First-principles data

According to PBEsol, NbMnGa (space group I4mm) has a longitudinal speed of sound in a polycrystal of 5.407 km/s, a transverse speed of sound in a polycrystal of 2.465 km/s and an elastic Debye temperature of 342.8 K.
According to DD-RSH-CAM+SOC, Y2Sc3AgSe8 (space group R3m) has a theoretical band gap of 2.57 eV.